Computed values

crystal	space group	functional	partial DOS of La 5d states at E_F per eV and La atom	partial DOS of La 4f states at E_F per eV and La atom	partial DOS of Co 3d states at E_F per eV and Co atom	partial DOS of Ru 4d states at E_F per eV and Ru atom	partial DOS of P 3p states at E_F per eV and P atom
tetragonal Co3La2P4Ru	P-4m2	r2SCAN	0.48	0.081	0.52	0.58	0.20